DFT results

Task: estimate the r²SCAN result for the tetragonal CuRbFCl₂(100) surface in I4/mcm, tetragonal (3.6 Å thick).
Answer: work function φ 6.05 eV